Calculated properties

r2SCAN+rVV10 predicts that elemental tin (Sn) [Cmcm] has a formation energy from the elements of 0.10 eV/atom. In the lab, Sn (grey tin, Fd-3m) shows a formation enthalpy of -2.09 kJ/mol (298 K, relative to white tin). r2SCAN predicts that diarsenic pentoxide (As$_{2}$O$_{5}$) [C2/c] has a formation energy from the elements of -1.18 eV/atom. Experimentally, As2O5 (P212121) has a formation enthalpy of -924.9 kJ/mol. r2SCANh predicts that Cu$_{16}$BeGa$_{6}$ZrB$_{8}$S$_{32}$ [P$\bar{4}$] has a formation energy from the elements of -0.64 eV/atom. r2SCAN predicts that CsTi$_{24}$O$_{6}$N$_{21}$ [P$\bar{3}$1m] has a formation energy from the elements of -2.16 eV/atom. r2SCAN+rVV10 predicts that YBi$_{2}$O$_{4}$I [P4/mmm] has a formation energy from the elements of -2.15 eV/atom. r2SCAN+U predicts that LiMgNiScO$_{4}$ [P4/mmm] has a formation energy from the elements of -2.67 eV/atom. r2SCANh predicts that Ti$_{2}$TaP$_{6}$TeO$_{24}$ [R3] has a formation energy from the elements of -2.51 eV/atom. BEEF-vdW gives CsTh$_{6}$Al$_{7}$Ge$_{2}$Si$_{9}$ [P$\bar{6}$m2] a formation energy from the elements of -0.44 eV/atom. r2SCAN+rVV10 predicts that CsHf$_{2}$Ti$_{4}$GaSi$_{9}$Te$_{2}$ [P$\bar{4}$m2] has a formation energy from the elements of -0.67 eV/atom. r2SCAN gives Ce$_{2}$AlN$_{3}$ (cerium aluminum nitride) [C2/c] a formation energy from the elements of -1.58 eV/atom. r2SCAN predicts that Cr$_{2}$NbO$_{6}$ (chromium niobium oxide) [P4$_{2}$/mnm] has a formation energy from the elements of -2.52 eV/atom. vdW-DF-cx predicts that Rb$_{2}$La$_{2}$S$_{3}$ (rubidium lanthanum sulfide) [R$\bar{3}$m] has a formation energy from the elements of -1.75 eV/atom. r2SCAN+rVV10 predicts that Ni2SnBr6 [P-31c] has a formation energy from the elements of -0.66 eV/atom. r2SCAN predicts that Sr$_{10}$PbBi$_{4}$HfO$_{24}$ [P$\bar{1}$] has a formation energy from the elements of -2.34 eV/atom. r2SCAN+rVV10 gives Sr$_{2}$YS$_{3}$ (strontium yttrium sulfide) [C2/m] a formation energy from the elements of -2.39 eV/atom. r2SCAN predicts that Ni$_{5}$Ge$_{3}$ (nickel germanide) [R$\bar{3}$m] has a formation energy from the elements of -0.11 eV/atom.